Simulation summary

Task: estimate the DFT-r2SCAN result for Nb at the Σ19 (116)[1-10] STGB in bcc Mo (one solute atom per 0.61 nm²) (remark: not checked against measurements).
Answer: E(solute at its as-cleaved free-surface site) − E(solute on a substitutional site in bulk Mo) -0.05 eV